| Compound | Space group | System | Functional | Directional harmonic mean hole mass ⟨1/mh*⟩⁻¹ [m0] | Strain-induced change in total energy [meV per atom] | Longitudinal stress in uniaxial tension (+) or compression (−) [GPa] |
|---|---|---|---|---|---|---|
| ordered Sc₀.₅Al₀.₅N | P4/mmm, No. 123 | under uniaxial strain of -0.5% in the [110] direction | DFT-PBE | 0.285 | 0.285 | -1.667 |